Calculated properties

formula	symmetry	method	result
trigonal Ti₆Sn₂C₅	P3̄m1, trigonal	r²SCAN	calculated bandgap energy 0.00 eV
tetragonal Sr₄Bi₂O	I4mm, tetragonal	the study of doping limits (r2SCAN+rVV10, against HSE06's band edges)	CBM energy minus n-type Fermi-level pinning energy -0.59 eV; p-type doping limit relative to the valence band maximum -0.55 eV
double perovskite La₂NiMnO₆	P2₁/c, monoclinic	r2SCAN+U	formation enthalpy -2.84 eV atom⁻¹
trigonal W(N₃)₆	P3̄, trigonal	r2SCAN+rVV10	ρ 2.68 g cm⁻³; decomposition energy ΔE_d (compound minus competing phases) 672 meV atom⁻¹; atomization energy per atom 4.44 eV atom⁻¹